RPBE at r2SCAN's lattice gives a substitutional Be impurity at the Al site in AlN (defect charge 0, point group C3v) a ⟨d(Be–N)⟩ over 3 N neighbors of the defect Be of 1.723 Å.